C2H6* dissociation to 2 CH3* on Rh(111) by rev-vdW-DF2 (remark: not checked against measurements) => reaction energy (each species adsorbed separately) 0.23 eV
hydroxylated wurtzite ZnO(0001), with 5.6 bridging OH per nm², etch step *Zn + *OH + HCl(g) → *Zn-Cl + H2O(g) (HCl turning OH into H2O), 1.08 nm² cell by rev-vdW-DF2//r2SCAN+rVV10 (remark: not checked against measurements; the polar slab has an unscreened field) => reaction energy (from the separated reactants to the separated products) -0.97 eV, reaction energy (from the separated reactants to the separated products, at the best site found) -1.13 eV, reaction energy (from the separated reactants to the adsorbed products, before desorption) -1.97 eV, desorption energy of the gaseous product 1.00 eV
hydroxylated monoclinic ZrO2(-111), with 4.5 bridging OH per nm², reaction O-H* + MoCl5 → O-MoCl4* + HCl at a full inhibitor layer of acetylacetone (enol) (bound by Hacac + OH* → C5H7O2* + H2O; 3.0 per nm²), 1.33 nm² cell by rev-vdW-DF2//r2SCAN+rVV10 (remark: not checked against measurements) => reaction energy (from the separated reactants to the separated products) 0.39 eV
the reaction cyclo[C(CHC)CH(O)CHCCHCH]* + O* → cyclo[C(CHC)CH(O)CHCCCH]* + OH* on Ru(10-11) by rev-vdW-DF2 (remark: not checked against measurements) => reaction energy (each species adsorbed separately) 0.60 eV
surface reaction NH3(ads) + Cl(ads) → NH2(ads) + HCl(ads) on Al/Co-terminated CoAl(110) by RPBE//rev-vdW-DF2 (remark: not checked against measurements) => reaction energy (each species adsorbed separately) 1.41 eV
COH* dissociation into OH* and C* on Ir(211) by rev-vdW-DF2 (remark: not checked against measurements) => reaction energy (each species adsorbed separately) -0.09 eV
amorphous Si3N4 with 4.3×10¹⁴ cm⁻² NH2 and 4.3×10¹⁴ cm⁻² NH, reaction N-H* + HBpin → N-B(pin)* + H2 (HBpin = pinacolborane), 1.16 nm² cell by ωB97M-V//r2SCAN+rVV10 (remark: not checked against measurements; its edge-sharing tetrahedra may be unusually reactive; one patch of a glass that a learned potential made; the slab has a lower form) => reaction energy (from the separated reactants to the adsorbed products) -1.24 eV, reaction energy (from the separated reactants to the separated products) -1.16 eV, reaction energy (from the separated reactants to the separated products, with the surface annealed) -1.26 eV, desorption energy of the gaseous product 0.07 eV
cyclo[CH2CH2CH2CH2CH2]* → cyclo[CH2CH2CH2CH2CH]* + H* on Mo(111) by rev-vdW-DF2 (remark: not checked against measurements) => reaction energy (each species adsorbed separately) -0.37 eV